Crystal  Symmetry  System  Method  Result
Ba4PtN  C2/m  -  r²SCAN+rVV10  formation energy -0.60 eV per atom
monoclinic CaHfSiO5(100) slab  #15  O-terminated, with O and CaHfSiO beneath  DFT-r2SCAN  energy of filled surface states above the top of the valence band 0.58 eV; E_CBM − ESS (lowest unoccupied surface state) 0.16 eV; direction-averaged surface stress (tensile positive) 2.3 N/m
monoclinic LuYO2(O2)  #8  (100) surface plane, O-terminated, with O and Y beneath, from the bulk band edges  DFT-HSE06  VBM depth below vacuum 6.96 eV
corundum alumina  #167  N–vacancy pair moving on the O sublattice, singly positive  DFT-r2SCAN  ΔEm for 3D migration 2.65 eV; energy at the top of the highest solute-atom jump 1.74 eV